First-principles data

Task: estimate the r²SCAN result for Sr2Au3Ga4Al (P-4m2).
Answer: unsigned quadrupole coupling constant (QCC) of Al 6.09 MHz and highest Al NQR frequency 1.83 MHz

Q: What does r²SCAN give for As2Hf6Ru (#189)?
A: The unsigned quadrupole coupling constant (QCC) of As is 22.8 MHz and the highest As NQR frequency is 11.4 MHz.

Task: estimate the r²SCAN result for Y4CuIn (C2/c).
Answer: unsigned quadrupole coupling constant (QCC) of In 149 MHz and highest In NQR frequency 22.9 MHz

Q: What does r²SCAN give for GaIrS (#31)?
A: The unsigned quadrupole coupling constant (QCC) of S is 14.8 MHz and the highest S NQR frequency is 7.45 MHz.

Task: estimate the r²SCAN result for Ce3ClGa4 (#140).
Answer: unsigned quadrupole coupling constant (QCC) of Cl 2.74 MHz and highest Cl NQR frequency 1.37 MHz

Q: What does r2SCAN+rVV10 give for BaCaSb4 (#6)?
A: The unsigned quadrupole coupling constant (QCC) of Ca is 0.963 MHz and the highest Ca NQR frequency is 0.199 MHz.

Task: estimate the r²SCAN result for Ca2ClCuO2 (#166).
Answer: unsigned quadrupole coupling constant (QCC) of Cu 52.0 MHz, highest Cu NQR frequency 26.0 MHz, O-site V_zz 5.33 ×10²¹ V/m², O-site field-gradient asymmetry parameter 0.00, unsigned quadrupole coupling constant (QCC) of O 3.30 MHz and highest O NQR frequency 0.989 MHz

Q: What does r²SCAN give for CuGaHf4 (#124)?
A: The unsigned quadrupole coupling constant (QCC) of Cu is 17.4 MHz, the highest Cu NQR frequency is 8.72 MHz, the Ga-site V_zz is 7.39 ×10²¹ V/m², the Ga-site field-gradient asymmetry parameter is 0.00, the unsigned quadrupole coupling constant (QCC) of Ga is 30.5 MHz and the highest Ga NQR frequency is 15.3 MHz.